Computed values

Ba3SrBr8 in I4/mmm by r2SCAN+rVV10 → computed least direct gap 4.80 eV
Cu7TlS4 in P4/n, No. 85 by r²SCAN → computed least direct gap 1.08 eV, computed band gap with spin-orbit coupling 0.85 eV
Fe3Na7O8 in P-1, No. 2 by r2SCAN+U → computed least direct gap 2.74 eV
LaAl3AmO7 in P21 by HSE → computed least direct gap 1.25 eV
cattiite (Mg3(PO4)2·22H2O) by HSE → computed least direct gap 6.82 eV, computed band gap with spin-orbit coupling 6.82 eV
KNbOCl4 in C2 by r2SCAN+rVV10 → computed least direct gap 2.83 eV
KCd2AlF8 in P2/m by r²SCAN → computed least direct gap 4.27 eV
orthorhombic lanthanum dititanate in Cmc2_1, No. 36 by HSE → computed least direct gap 4.62 eV, computed band gap with spin-orbit coupling 4.44 eV [experimental value: La2Ti2O7 (P21): optical gap 4.0 eV; La2Ti2O7 (monoclinic perovskite, P21): band gap 3.8 eV]